First-principles data

formula & space group & system & theory & remark & result \\
\hline
CdZn4SeTe4 & Imm2 & - & r2SCAN+D3(BJ) & - & ΔEf -0.6 eV per atom \\
FePdNi & I4mm & (100) surface, 3.9 Å film & DFT-HSE06 & doubtful: it includes the strain energy of another functional's geometry & specific surface energy 1.7 J/m2 \\
InAlS3 & C2/m & - & DFT (LDA) & - & volume 22 A^3/atom \\
La3W2N6(101) surface & I4/mmm & 7.8 Å film & DFT-PBEsol & - & specific surface energy 1.4 J/m2 \\
MgMnAu2 & Fm-3m & - & DFT-r2SCAN & - & electronic density of states near the Fermi level (within about 0.2 eV) 0.357 states/eV per atom; average vF 10.32 10⁵ m/s; spin polarization ratio near the Fermi energy -26.23 %; maximum local spin moment 4.308 Bohr magnetons \\
ScIn3GaN5(100) surface & Imm2 & 5.2 Å film & DFT-r2SCAN & doubtful: the cells may differ in a second way, such as a distortion that only some of them made, so their differences needn't come from the stated change & conduction band minimum below the vacuum level 4.4 eV \\
NiAl12(001) surface & Im-3 & 7.5 Å film & DFT-HSE06 & doubtful: it includes the strain energy of another functional's geometry & specific surface energy 0.9 J/m2 \\
CuGa2AsTe2 & I-4m2 & (100) surface, 10.4 Å film & DFT-PBEsol & - & work function φ 4.1 eV \\
TiAu4 & I4/m & Al substituting for Au, 4.17% Al & DFT-r2SCAN & doubtful: the average over energy may be far from the value at the Fermi level itself, and can even change the other way & electronic density of states near the Fermi level (within about 0.4 eV) 0.686 states/eV per atom \\
Fe2Zr2CSi2 & C2/m & - & PET-OMat-S (machine-learned potential) & without LO-TO splitting & top zone-centre optical mode 940 cm^-1 \\
Fe8Co2Si & C2/m & - & PET-OMat-S (machine-learned potential) & without LO-TO splitting & top zone-centre optical mode 323 cm^-1 \\
La2TiIr3Si4 & P-4m2 & neutral interstitial hydrogen, 30-atom cell, from the pure elements & DFT-PBEsol & - & defect formation enthalpy ΔHf -0.1 eV \\
CsMgBi(100) surface & P4/nmm & 5.0 Å film & BLYP+D3(BJ) & - & IP 1.8 eV \\
Mg4PdBi & C2/c & neutral magnesium vacancy (4-fold site), 24-atom cell & r2SCAN+SOC & - & electronic density of states near the Fermi level (within about 0.4 eV) 0.328 states/eV per atom \\
YCuBC & P4/nmm & - & SevenNet-0 (machine-learned potential) & - & elastic constant C44 49.80 GPa; polycrystalline Poisson's ratio ν (Hill average) 0.299; isotropic aggregate VP 5.953 km/s; aggregate shear-wave velocity VS 3.188 km/s; Debye temperature derived from elastic moduli 454.4 K \\
AgCu4Al3 & Pmma & cadmium-for-silver substitution, 1 in 4 & DFT-PBEsol & - & electronic density of states near the Fermi level (within about 0.4 eV) 0.236 states/eV per atom \\
CsF2 & I4/mmm & neutral cesium self-interstitial, 30-atom cell & r2SCAN+D4 & - & total spin moment per cell 1 Bohr magnetons; maximum local spin moment 0.472 Bohr magnetons \\
Na2InGaS4 & I-4 & - & DFT-r2SCAN & - & volume 25 A^3/atom \\
Zr5AlPb2 & I4/mcm & - & MACE-MPA-0 (machine-learned potential) & - & arithmetic mean of the Voigt and Reuss shear moduli 46.69 GPa; VRH Young's modulus 120.9 GPa; elastic constant C11 184.1 GPa; elastic constant C12 82.24 GPa; elastic constant C13 54.82 GPa; elastic constant C33 145.1 GPa \\
4H-gallium monoselenide & - & ultrathin sheet, 1 layer & MACE-MPA-0+D3(BJ) (machine-learned potential) & - & energy of cleavage 0.3 J/m2 \\
HfW2TiO8 & Imm2 & - & r2SCAN+D3(BJ) & - & electronic density of states near the Fermi level (within about 0.4 eV) 0.371 states/eV per atom \\
NiCo2Ge2 & P-6m2 & palladium-for-nickel substitution, 1 in 6 & r2SCAN+rVV10 & not the ground state & electronic density of states near the Fermi level (within about 0.4 eV) 0.679 states/eV per atom; spin polarization ratio near the Fermi energy -45.04 %; total spin moment per cell 15.59 Bohr magnetons; maximum local spin moment 1.426 Bohr magnetons \\
AgIn2PSe2 & I-4m2 & (100) surface, 6.3 Å film & DFT-PBEsol & - & specific surface energy 0.5 J/m2 \\
ZrCuGe(001) surface & Pnma & 14.6 Å film & DFT-r2SCAN & - & average distance from each atom to its closest neighbor 2.560 Å; height difference between the highest and lowest nuclei in the film 13.68 Å; shortest interatomic contact 2.421 Å \\